Simulation summary

When the reaction Mo(CH2CHCH2)Cp(CO)2* → Mo(CH2CHCH)Cp(CO)2* + H* on Mo(110) precovered with 9.1 CO per nm² (1.75 nm² cell) is calculated with optB88-vdW//rev-vdW-DF2 (remark: the same calculation in rev-vdW-DF2 missed its lab check on clean surfaces' barriers; any barrier to entering the layer is left out), the transition-state energy relative to the gas-phase reactant is -2.22 eV.

We ran RPBE//rev-vdW-DF2 on the reaction Ru(C6H6)(chd)* → Ru(cyclo[CCHCHCHCHCH])(chd)* + H* on Ru(10-15) precovered with 11.8 H per nm² (1.69 nm² cell, chd: 1,3-cyclohexadiene) and found that its transition-state energy relative to the gas-phase reactant is 1.47 eV and its change in apparent activation energy relative to the clean surface, both measured from the gas phase is 2.21 eV.